With GGA-PBEsol, we obtain for CsScTl₂Cl₆ (space group #146) a calculated max. energy gap near E_F of 3.445 eV and a calculated HOMO-LUMO gap of 3.445 eV.
With DFT-LDA, we obtain for substitutional aluminum on the zinc site (site 6 of 8) in Zn₈S₅Te₃ (space group #8) (6.25% Al substitution) a calculated max. energy gap near E_F of 0.719 eV and a calculated HOMO-LUMO gap of 0.000 eV.
Calculations on substitutional tellurium on the selenium site in α-BiSeO₃Cl (substitution level 1/4) with HSE yield a calculated max. energy gap near E_F of 4.553 eV and a calculated HOMO-LUMO gap of 4.553 eV.
Calculations on CdHgZn₂Te₄ (space group #25) with DFT-LDA yield a calculated max. energy gap near E_F of 0.360 eV and a calculated HOMO-LUMO gap of 0.360 eV.
With r²SCAN, we obtain for InGa4BP6 (space group P1) a calculated max. energy gap near E_F of 0.834 eV and a calculated HOMO-LUMO gap of 0.834 eV.
Calculations on GaAl₆PAs₆ (space group #160) with PBEsol+D3(BJ) yield a calculated max. energy gap near E_F of 1.346 eV and a calculated HOMO-LUMO gap of 1.346 eV.
With HSE, we obtain for spinel CdIn₂O₄ (space group #227) a calculated max. energy gap near E_F of 2.527 eV and a calculated HOMO-LUMO gap of 2.527 eV.
Calculations on a neutral tellurium vacancy defect (site 4 of 4) in Cd₅HgTe₆ (space group #146) (cell size N_atoms = 24) with DD-r2SCANH yield a calculated max. energy gap near E_F of 1.689 eV and a calculated HOMO-LUMO gap of 1.689 eV.
Calculations on KH₂N (space group #18) with HSE yield a calculated max. energy gap near E_F of 3.752 eV and a calculated HOMO-LUMO gap of 3.752 eV.
With r²SCAN, we obtain for Re substituting for Si in cubic CaSiO3 perovskite (space group Pm-3m) (1 in 8) a calculated max. energy gap near E_F of 1.956 eV and a calculated HOMO-LUMO gap of 1.956 eV.
With r²SCAN, we obtain for substitutional zinc on the gallium site in Cu₂Ga₂S₃Te (space group #5) (substitution level 1/8) a calculated max. energy gap near E_F of 1.058 eV and a calculated HOMO-LUMO gap of 0.000 eV.
With PBE0-1/3, we obtain for a neutral O vacancy (site 1 of 3) in CaCoS2O8 (space group C2/m) (36-atom cell) a calculated max. energy gap near E_F of 6.829 eV, a calculated HOMO-LUMO gap of 6.829 eV, a total magnetic moment per cell of 9 μB and a largest local magnetic moment (spin contribution) of 2.735 μB.
Calculations on Rh substituting for Sr in scheelite-type SrMoO4 (space group I41/a) (1 in 4) with HSE yield a calculated max. energy gap near E_F of 2.761 eV, a calculated HOMO-LUMO gap of 2.761 eV, a total magnetic moment per cell of 1 μB and a largest local magnetic moment (spin contribution) of 0.723 μB.
With r2SCAN+D4, we obtain for CdZn₂S₂Se (space group #186) a calculated max. energy gap near E_F of 1.916 eV and a calculated HOMO-LUMO gap of 1.916 eV.
With DD-r2SCANH, we obtain for substitutional zinc on the boron site (site 1 of 2) in beta-SnB₄O₇ (substitution level 1/16) (remark: doubtful: a hybrid seldom loses a moment, so this one has probably kept a false state from its start) a calculated max. energy gap near E_F of 4.537 eV, a calculated HOMO-LUMO gap of 0.000 eV, a total magnetic moment per cell of 0.000 μB and a largest local magnetic moment (spin contribution) of 0.000 μB.
With HSE, we obtain for ZnAs2 (space group I4122) a calculated max. energy gap near E_F of 1.094 eV and a calculated HOMO-LUMO gap of 1.094 eV. Experimentally, ZnAs2 (P21/c) has a band gap of 0.92 eV.